First-principles data

At the r2SCAN level, ordered Zr₀.₅Ti₀.₅N in P4/mmm, No. 123 shows a resistivity rise at 300 K of 0.39 % per K, a resistivity at 77 K of 3.2 μΩ cm, a resistivity of 8nm wire along best of three axes at 300 K of 27 μΩ cm, a current weighted mean free path at 300 K of 2.8 nm, a Drude lifetime at 300 K of 3.2 fs and an electronic thermal conductivity by Wiedemann Franz at 300 K of 29 W/(m K). According to HSE06 + SOC, valence-band holes in Li₂BeH₄ (lithium tetrahydroberyllate) in P2₁/c, No. 14 has a Seebeck coefficient at 600 K (doping 1e+18 per cm³) of 745 μV/K, a Seebeck coefficient at 600 K (doping 1e+19 per cm³) of 547 μV/K, a Seebeck coefficient at 600 K (doping 1e+20 per cm³) of 351 μV/K and a Seebeck coefficient at 600 K (doping 1e+21 per cm³) of 167 μV/K. According to PBEsol on HSE06 bands + SOC, valence-band holes in MgGeP₂ (magnesium germanium phosphide) in I4̄2d, No. 122 has a conductivity mass at 300 K (a) of 0.60 m_e and a conductivity mass at 300 K (c) of 0.33 m_e. At the r2SCAN + SOC level, CB electrons in KAl(CO₃)(OH)₂ (potassium aluminum carbonate hydroxide) in Cmcm, No. 63 shows a Seebeck coefficient at 900 K (doping 1e+18 per cm³) of -616 μV/K, a Seebeck coefficient at 900 K (doping 1e+19 per cm³) of -420 μV/K, a Seebeck coefficient at 900 K (doping 1e+20 per cm³) of -236 μV/K and a Seebeck coefficient at 900 K (doping 1e+21 per cm³) of -104 μV/K. At the r2SCAN + SOC level, CB electrons in barium indium tantalum oxide Ba₄InTaO₈ in Cmmm, No. 65 shows a Seebeck coefficient at 900 K (doping 1e+18 per cm³) of -660 μV/K, a Seebeck coefficient at 900 K (doping 1e+19 per cm³) of -463 μV/K, a Seebeck coefficient at 900 K (doping 1e+20 per cm³) of -274 μV/K and a Seebeck coefficient at 900 K (doping 1e+21 per cm³) of -114 μV/K. At the r2SCAN level, the strontium uranium zirconium nitride Sr₃UZr₂N₆ in C2/m, No. 12 (T = 300 K) shows a frequency below which heat is carried (50%) of 76 cm-1 and a frequency below which heat is carried (90%) of 163 cm-1. At the r2SCAN+U level, NdMnO₃ (neodymium manganite) in Pnma, No. 62 (remark: 4f levels left out) shows an energy above hull of 0.0 meV/atom, a density of 6.80 g/cm³ and a net moment without 4f moments of 4 μB per formula unit. According to r2SCAN, SrRhRuO6 in P312 (at 600 K) has a lattice thermal conductivity (a) of 3.5 W/(m K), a lattice thermal conductivity (b) of 3.5 W/(m K) and a lattice thermal conductivity (c) of 1.5 W/(m K). According to r2SCAN, the aluminum vanadium molybdenum oxide AlVMoO₇ in Pnma, No. 62 has a highest phonon frequency of 1093 cm-1, a highest longitudinal phonon frequency at gamma of 1093 cm-1, a mean phonon frequency of 437 cm-1, a Debye temperature of the mean phonon frequency of 838 K, a widest phonon gap of 75 cm-1 and a zero point energy of 81.3 meV/atom. At the r2SCAN level, the zinc gallium aluminum selenide Zn₃GaAlSe₆ in R3, No. 146 shows a mean on site force constant (Zn) of 100 N/m, a mean on site force constant (Ga) of 154 N/m, a mean on site force constant (Al) of 165 N/m and a mean on site force constant (Se) of 135 N/m. According to r2SCAN, the magnesium tungsten nitride Mg₃WN₄ in Pmn2₁, No. 31 has a Frohlich coupling (hole) of 2.0 and a Frohlich coupling (electron) of 2.5. According to r2SCAN, the magnesium chromium vanadium sulfide Mg₂Cr₃VS₈ in R3̄m, No. 166 (T = 600 K) has a lattice thermal conductivity of 3.3 W/(m K), an isotopically pure lattice thermal conductivity of 3.3 W/(m K), a lattice thermal conductivity in 100 nm grains of 2.2 W/(m K), a lattice thermal diffusivity of 1.6 mm²/s, an isochoric heat capacity of 2.11 MJ/(m³ K) and a heat capacity weighted anharmonic linewidth percent of frequency of 2.8.